Ag-In compound Ag₈In in I4/mmm, (100) facet, 8.7 Å film by r²SCAN+D3(BJ)-ATM -> work function 4.2 eV
ordered HfSe₁.₅Te₀.₅ in Cm, neutral V(Se) defect (site 2 of 6), 36-atom cell, from the pure elements by r²SCAN+D3(BJ) -> formation enthalpy 4.0 eV
titanium vanadium germanide (Ti₂VGe₂) in P4/mbm by HSE06 -> electronic DOS in a window of about ±0.4 eV centered on the Fermi energy 0.429 states/eV per atom
zirconium tin sulfide (ZrSnS₄), two-dimensional (2D) nanosheet by HSE06 -> ionization potential (IP) 7.3 eV
LiNbO3-type zinc metatitanate in R3c, Ca(Ti) defect, 1 in 8 by vdW-DF2 (remark: doubtful: it includes the strain energy of another functional's geometry) -> substitution energy 4.9 eV
magnesium lanthanum nitride (MgLa₂N₂) in I4/mmm, Cd(Mg) defect, 1 in 5 by rMS-RPBEl (remark: doubtful: it includes the strain energy of another functional's geometry) -> substitution energy 0.3 eV
Ca-Sn compound CaSn₂ in R3̄m, (112̄0) facet, 6.6 Å film by PBEsol -> work function 3.8 eV
Fe₈Cr₄Mg₄B₁₅C in Fmm2 by r2SCAN -> electronic DOS in a window of about ±0.4 eV centered on the Fermi energy 0.348 states/eV per atom, spin polarisation near the Fermi level -21.89 %, largest atomic spin magnetic moment 1.642 μ_B
Mo3Co2N in P4132, neutral N vacancy, 24-atom cell by r2SCAN -> mean outward displacement of first-shell atoms from the defect site -0.087 angstrom, maximum host-atom displacement Δr_max 0.138 angstrom
Zr5AlSn3 in P63/mcm, Pb substituting for Al, 1 in 4 by r2SCAN -> electronic DOS in a window of about ±0.4 eV centered on the Fermi energy 0.602 states/eV per atom
Cu2Sb-type manganese aluminum germanide in P4/nmm, Li(Al) defect, 1 in 8 by BEEF-vdW -> electronic DOS in a window of about ±0.4 eV centered on the Fermi energy 0.370 states/eV per atom, spin polarisation near the Fermi level 5.00 %, total spin magnetic moment of the cell 15.97 μ_B, largest atomic spin magnetic moment 2.117 μ_B
gallium aluminum sulfide (GaAlS₃) in Cmc2₁, two-dimensional (2D) nanosheet, 1 layer by TASK -> ionization potential (IP) 7.1 eV
Cr3N in P312, neutral He interstitial, 24-atom cell, N-rich by r2SCAN (remark: doubtful) -> formation enthalpy 3.3 eV
zirconium titanium indium selenide (Zr₃TiIn₃Se₈) in R3̄m, neutral V(Zr) defect, 30-atom cell, from the pure elements by HSE06 (remark: doubtful: it includes the strain energy of another functional's geometry) -> formation enthalpy 1.8 eV
indium gallium phosphide (InGa₆P₇) in R3 by MACE-MPA-0 (machine-learned potential) -> C44 37.14 GPa, Poisson's ratio νH in the Hill approximation 0.279, calculated Vickers hardness (empirical relation) 6.166 GPa
AuTa₄C₂As in P6̄m2, (112̄0) facet, 8.1 Å film by r²SCAN+SOC -> electronic DOS in a window of about ±0.2 eV centered on the Fermi energy 0.527 states/eV per atom
K2LiGaF6 in Fm-3m, Zn substituting for Ga, 1 in 4 by SCAN -> total spin magnetic moment of the cell 1 μ_B, largest atomic spin magnetic moment 0.248 μ_B
Y-Ni-Ga compound YNiGa in Pnma, (010) facet, 8.5 Å film by rev-vdW-DF2 -> electronic DOS in a window of about ±0.2 eV centered on the Fermi energy 0.706 states/eV per atom
AuCu2NiSn2 in C2/m, (100) surface, 19.5 Å film by HSE03 -> electronic DOS in a window of about ±0.2 eV centered on the Fermi energy 0.320 states/eV per atom
yttrium iridium silicide (Y₂IrSi₂) in P4/mbm, (100) facet, 12.9 Å film by r²SCAN+SOC -> calculated band-gap energy 0.0 eV
Ti-Ir-Al compound TiIrAl₅ in P4/mmm, Ru(Ir) defect, 1 in 4 by HSE06 -> substitution energy 0.6 eV
MgLaYAl in F-43m, Ce substituting for La, 1 in 8 by PBEsol -> lattice constant a 7.448 angstrom, average distance from the dopant site to its 8 nearest neighbors 3.195 angstrom, relative change in volume per atom -0.687 %
SnGeSi6 in P-42m by r2SCAN -> lattice constant a 5.608 angstrom, unit cell dimension c 5.614 angstrom, density 3.385 g/cm^3, nearest-neighbor distance averaged over all atoms 2.408 angstrom, mean bond length at the Si site for 4-fold coordination 2.415 angstrom
Y2HfZrN4 in P2/m by HSE12s -> electronic DOS in a window of about ±0.4 eV centered on the Fermi energy 0.198 states/eV per atom
Ag7Zn2Ga2 in Imm2, (010) surface, 5.9 Å film by PBEsol (remark: doubtful) -> electronic DOS in a window of about ±0.2 eV centered on the Fermi energy 0.268 states/eV per atom
NbMoCr3C2 in Cm by LDA (remark: doubtful: it includes the strain energy of another functional's geometry) -> energy relative to the composition-weighted average of Mo₂Cr₃C₂ and Nb₂Cr₃C₂ in their C2/m forms 4.101 meV per atom
TiMo3Ge7Si in Pm, neutral Ge vacancy (next to 2 Ge, 2 Mo and 2 Ti), 24-atom cell by r2SCAN -> mean outward displacement of first-shell atoms from the defect site -0.012 angstrom, maximum host-atom displacement Δr_max 0.104 angstrom
Pt-In compound Pt₁₁In₅ in P2/m, neutral V(Pt) defect (site 1 of 7), 32-atom cell, Pt-rich by r²SCAN+SOC (remark: doubtful: it includes the strain energy of another functional's geometry) -> formation enthalpy 1.2 eV
iridium germanide (IrGe₂) in Fm3̄m, Ga(Ge) defect, 1 in 16 by HSE06 -> substitution energy -0.2 eV
strontium magnesium oxide (SrMgO₂) in P3₁21 by WC -> mean atomic volume 15 A^3/atom
scandium nickel germanide (ScNi₂Ge₃) in I4/mmm by LDA -> electronic DOS in a window of about ±0.4 eV centered on the Fermi energy 0.524 states/eV per atom
Tl₃SeF in P2₁/m, (010) facet, 8.5 Å film by AM05 -> electron affinity (EA) 2.4 eV